[HSE06] InSbTe2(11-20) slab (space group R3m), film thickness 10.7 Å: conduction band minimum below the vacuum level = 3.93 eV
[LDA] Pt6Cu5As (platinum copper arsenide) (space group Immm), neutral Pt on the Cu site (site 1 of 3), 36-atom supercell, elemental reference states (remark: doubtful: it includes the strain energy of another functional's geometry): energy of formation = 0.02 eV
[LDA] intermetallic PdCu2(001) slab (space group I4/mmm), film thickness 13.4 Å (remark: doubtful: it includes the strain energy of another functional's geometry): surface formation energy = 2.11 J m-2
[PBEsol] Cd3SSe2 (space group P3m1), Ga substituting for Cd (site 3 of 6), 1-in-18 replacement: substitutional energy = 0.60 eV
[r2SCAN] Lu4S3O4 (space group Amm2): E_f = -3.13 eV per atom
[revTPSS] intermetallic TiAl3 (space group I4/mmm), Re substituting for Ti (site 1 of 2), 25% Re-doped: mean density of states in a window of roughly ±0.4 eV centred on EF = 0.460 states/eV per atom
[r2SCAN] MnGa4 (space group R-3m), As substituting for Mn, 1 in 6: mean density of states in a window of roughly ±0.4 eV centred on EF = 0.330 states/eV per atom, spin polarisation near the Fermi level = 2.97 %, total spin moment per cell = 2.55 μ_B, highest spin moment of any atom = 2.858 μ_B
[PBEsol+DMFT] CrMnIrSi (chromium manganese iridium silicide), (110)-cut slab, around 8 angstroms thick, outermost chromium swapped out for vanadium: largest persistent d-electron local moment in the paramagnet = 3.267 μ_B, highest instantaneous on-site magnetic moment of the d electrons = 3.491 μ_B
[HSE03] La4In2O (lanthanum indium oxide) (space group I4/mmm), (100) slab, film thickness 12.2 Å (remark: doubtful: it includes the strain energy of another functional's geometry): surface formation energy = 0.87 J m-2
[HSE06] Sr3Al2Ge4 (space group C2/m), (110) surface, 15.8 Å film: computed band gap Eg = 0.00 eV
[r2SCAN] SrInClBr2(010) slab (space group P21/m), film thickness 9.4 Å: VBM depth below vacuum = 5.92 eV
[r2SCAN] intermetallic Cu7Zn (space group Fm-3m), neutral Zn vacancy, Cu-rich environment, 32 atoms per supercell: energy of formation = 1.12 eV
[HSE06+SOC] CsK4CuO2Se (space group P4/mmm), N substituting for O, 1-in-8 replacement: computed highest occupied to lowest unoccupied eigenvalue gap = 1.527 eV, total spin moment per cell = 1 μ_B, highest spin moment of any atom = 0.466 μ_B, largest magnitude of the atomic orbital moment μL = 0.297 μ_B
[vdW-DF2] VSnO4 (vanadium tin oxide) (space group Cmmm): bulk modulus = 183 GPa
[HISS+SOC] Ta4Nb2C3 (space group P31m), neutral Ta interstitial, 27-atom cell: mean density of states in a window of roughly ±0.4 eV centred on EF = 0.237 states/eV per atom
[r2SCAN] intermetallic TaV2Ga (space group P4/mmm): unit cell dimension a = 3.204 Å, length of lattice vector c = 5.744 Å
[SevenNet-0 (machine-learned potential)] ScRh3C (scandium rhodium carbide) (space group Pm-3m), Mg substituting for Sc, 1-in-8 replacement: substitutional energy = 1.04 eV
[PBEsol+DMFT] MgScHfFe (space group P4mm), (110) surface, 8.6 Å film: computed band gap Eg = 0.00 eV
[r2SCAN] intermetallic BaSr4Zn (space group P4/mmm): volume = 48.1 Å^3/atom
[PBEsol] K2PbSSe (space group P-1), neutral S vacancy, 30-atom supercell, elemental reference states (remark: doubtful: it relaxed to a cell whose proportions differ from the given one's by over 8%): energy of formation = 2.20 eV
[PBEsol] BaLaPd2As2 (barium lanthanum palladium arsenide) (space group P-3m1), neutral O interstitial defect, 24-atom supercell, elemental reference states: energy of formation = -2.53 eV
[PBEsol] AgAl2Te4 (space group P-42m), neutral Te interstitial, 28-atom cell: mean density of states in a window of roughly ±0.4 eV centred on EF = 0.269 states/eV per atom
[vdW-DF3-opt2] intermetallic Ni2CuAl4 (space group C2/m), Fe substituting for Ni (site 2 of 2), 25% Fe-doped (remark: doubtful): mean density of states in a window of roughly ±0.4 eV centred on EF = 0.345 states/eV per atom
[HSE06] KN3 (potassium nitride) (space group R-3m), (10-10) slab, film thickness 10.7 Å: surface formation energy = 0.31 J m-2